Computed values

At the r2SCAN+rVV10 level, the face-centered cubic Au(111)/rhombohedral NiBr₂(0001) interface (remark: this method failed a lab check: work of separation) shows a separation work of 0.409 J m-2.
At the r2SCAN+rVV10 level, the body-centered cubic Li(100)/cubic AlP(100) interface shows a smallest cross-interface atomic separation of 2.36 Å and an interfacial dipole of -1.09 eV.